DFT results

According to rev-vdW-DF2, Bi4SnTe7 (P-3m1) has a volume of 34.4 Å³/atom.